First-principles data

Within SevenNet-l3i5 (machine-learned potential), F substituting for N in Ti2CN [R-3m] (1 in 7) is found to have a ΔE_sub of -0.80 eV.
The point defect Ga_Ge (next to 1 Ge and 3 Sn) in Ge3Sn [P3m1, no. 156] (1 in 27) was studied in SCAN (remark: doubtful: it includes the strain energy of another functional's geometry), where its ΔE_sub equals 0.03 eV.